DFT results

Calculations on Mo_Se in gray Se (5.56% Mo substitution) with LDA yield a net spin magnetic moment per cell of 0.001 μB and a maximum atom-resolved spin moment of 0.000 μB.
Calculations on Zr_Ta in K4Ta3NbO12 [Im-3m] (1 in every 6 substituted) with r²SCAN (remark: doubtful) yield a net spin magnetic moment per cell of 0.329 μB and a maximum atom-resolved spin moment of 0.034 μB.
With AM05, we obtain for Bi_S in Cs3KS2 [P-4m2] (1 in every 8 substituted) a net spin magnetic moment per cell of 1.001 μB.
Calculations on neutral V_Ti in Cr2TiO4 [C2/c] (28-atom simulation cell) with BEEF-vdW yield a net spin magnetic moment per cell of 0.001 μB and a maximum atom-resolved spin moment of 3.354 μB.
With r2SCAN+D4, we obtain for Se substituting for N (4-fold site) in K2BC3N3 [Fdd2] (1 in 12) a net spin magnetic moment per cell of 1 μB and a maximum atom-resolved spin moment of 0.335 μB.
Calculations on Bi_Cd (next to 1 Se and 3 Te) in Cd2SeTe [P3m1] (1 in every 16 substituted) with r²SCAN (remark: doubtful: the moment doesn't fit the electron count, so bands are partly filled on this k-mesh) yield a net spin magnetic moment per cell of 0.778 μB and a maximum atom-resolved spin moment of 0.269 μB.
Calculations on neutral V_As in ZnMnAsO [P4/nmm] (32-atom simulation cell) with r²SCAN (remark: doubtful) yield a net spin magnetic moment per cell of 0.141 μB.
Calculations on N_S (site 2 of 3) in Zr2TiS6 [P-3m1] (1 in every 24 substituted) with rVV10 (remark: doubtful) yield a net spin magnetic moment per cell of 0.316 μB and a maximum atom-resolved spin moment of 0.044 μB.
Calculations on Fe_Se (site 2 of 2) in 3R-GaSe (1 in every 14 substituted) with LDA yield a net spin magnetic moment per cell of 2 μB and a maximum atom-resolved spin moment of 2.667 μB.
Calculations on Sb_Te (site 3 of 6) in Mg2BeCd3Te6 [P3m1] (16.7% Sb substitution) with WC (remark: doubtful) yield a net spin magnetic moment per cell of 0.042 μB and a maximum atom-resolved spin moment of 0.014 μB.
With r²SCAN, we obtain for Hg_Tl in RbTlI2 [R3m] (1 in every 7 substituted) a net spin magnetic moment per cell of 1 μB and a maximum atom-resolved spin moment of 0.444 μB.
Calculations on neutral V_Sc (site 2 of 2) in Sc2In3N5 [R3m] (30-atom simulation cell) with PBEsol yield a net spin magnetic moment per cell of 3 μB and a maximum atom-resolved spin moment of 0.642 μB.
Calculations on V substituting for Ta (13-fold site) in a sheet of Ta2S (25% V) with r²SCAN (remark: doubtful: the moment doesn't fit the electron count, so bands are partly filled on this k-mesh) yield a net spin magnetic moment per cell of 1.245 μB and a maximum atom-resolved spin moment of 1.278 μB.
Calculations on a neutral Cr vacancy in Cs2NaCrF6 [Fm-3m] (40-atom cell) with r2SCAN+rVV10 yield a net spin magnetic moment per cell of 6 μB and a maximum atom-resolved spin moment of 1.889 μB.
With SCAN+rVV10, we obtain for neutral V_S (site 6 of 8) in Hf2ZrTiS8 [P3m1] (36-atom simulation cell) a net spin magnetic moment per cell of 1.972 μB and a maximum atom-resolved spin moment of 0.571 μB.
Calculations on a vanadium substitutional on Al in AgAlO2 [P63/mmc] (1 in every 8 substituted) with PBEsol+SOC yield a net spin magnetic moment per cell of 1.984 μB, a maximum atom-resolved spin moment of 1.690 μB and a largest orbital moment magnitude on any atom of 0.075 μB.
With TASK, we obtain for Cd_Si (site 2 of 2) in β-FeSi2 (6.25% Cd substitution) a net spin magnetic moment per cell of 1.953 μB and a maximum atom-resolved spin moment of 1.699 μB.
With r2SCAN+rVV10, we obtain for Fe substituting for Mo (next to 6 Te) in NbMo3Se4Te4 [P3m1] (8.33% Fe) (remark: doubtful: the cells may differ in a second way, such as a distortion that only some of them made, so their differences needn't come from the stated change) a net spin magnetic moment per cell of 3.823 μB.
Calculations on Au_Mn in H2MnP2O7 [C2/c] (1 in every 4 substituted) with LDA+U (remark: doubtful: the moment doesn't fit the electron count, so bands are partly filled on this k-mesh) yield a net spin magnetic moment per cell of 14.31 μB and a maximum atom-resolved spin moment of 4.590 μB.
Calculations on neutral Li_i in AmOCl [P4/nmm] (24-atom simulation cell) with mBEEF yield a net spin magnetic moment per cell of 49 μB and a maximum atom-resolved spin moment of 6.244 μB.
Calculations on Se_Cl (4-fold site) in RbLiCl2 [Cmcm] (1 in every 24 substituted) with r2SCAN+rVV10 yield a net spin magnetic moment per cell of 1 μB and a maximum atom-resolved spin moment of 0.597 μB.
With r²SCAN, we obtain for neutral H_i in MgHf2O5 [Cmc21] (32-atom simulation cell) a net spin magnetic moment per cell of 1 μB and a maximum atom-resolved spin moment of 0.102 μB.
With r²SCAN, we obtain for P substituting for O in CaOF [C2/m] (1 in 8) a net spin magnetic moment per cell of 1 μB and a maximum atom-resolved spin moment of 0.151 μB.
Calculations on Tl substituting for Hg in Hg3AsS4Br [P63mc] (1 in 12) with PBEsol (remark: doubtful) yield a net spin magnetic moment per cell of 0.333 μB and a maximum atom-resolved spin moment of 0.069 μB.